PET-OMAD-S (machine-learned potential) gives monoclinic NbPt4Pd2 in No. 12 a bulk modulus of 243 GPa.